Q: What does GGA-PBEsol give for a (001) thin film of AlPt₆Y₂ (thickness ≈ 12 Å, indices referred to the ordered cell, Cu substituted for the outermost Pt)?
A: The E_vac − EF is 4.27 eV.

Task: estimate the GGA-PBEsol result for BaCu₂Rh in R3̄m, no. 166 (remark: without LO-TO splitting).
Answer: top zone-centre optical mode 233 cm-1

Task: estimate the GGA-PBEsol result for v_Co (q = 0) in CoFe₃ in Cmmm, no. 65 (supercell size: 32 atoms, chemical potential limit: Co-rich).
Answer: E_form 2.19 eV

Task: estimate the HSE result for Sb_Al (q = 0) (next to 2 As and 2 Sb) in Al₃AsSb₂ in I4̄m2, no. 119 (54-site supercell, all Δμ = 0 relative to the elemental phases) (remark: doubtful: it includes the strain energy of another functional's geometry).
Answer: E_form 2.11 eV

Task: estimate the WC result for a neutral Al interstitial in YSc2AlC in P4/mmm (30-atom cell).
Answer: electronic DOS in a window of about ±0.4 eV centered on the Fermi energy 0.442 states/eV per atom

Task: estimate the r²SCAN result for CdCrF₆ in R3̄, no. 148.
Answer: calculated maximum gap around the Fermi energy 1.347 eV and calculated ε(lowest unoccupied) − ε(highest occupied) 0.708 eV

Q: What does MS2 give for Ti3Pd2PtGe2Si in Amm2 (remark: doubtful: the average over energy may be far from the value at the Fermi level itself, and can even change the other way)?
A: The electronic DOS in a window of about ±0.4 eV centered on the Fermi energy is 0.603 states/eV per atom.

Q: What does HSE give for a (100)-oriented surface of NiSiTa in Pnma, no. 62 (d_slab = 9.2 Å)?
A: The electronic DOS in a window of about ±0.2 eV centered on the Fermi energy is 0.641 states/eV per atom.

Q: What does r2SCAN+SOC give for a (112̄0)-oriented surface of C₂GeInTi₄ in P6̄m2, no. 187 (d_slab = 4.6 Å)?
A: The calculated electronic band gap is 0.00 eV.

Q: What does HSEsol give for a two-dimensional (2D) nanosheet of AlAsSSi in P3m1, no. 156 (N = 3 layers)?
A: The me* is 0.64 m_0.

Q: What does HLE16 give for O₃Sn₂Zn in Pmn2₁, no. 31?
A: The hole effective mass (harmonic mean over directions) is 0.738 m_0.

Task: estimate the LDA result for a two-dimensional (2D) nanosheet of AsBrS in P2₁/m, no. 11 (1 monolayer).
Answer: EA 4.88 eV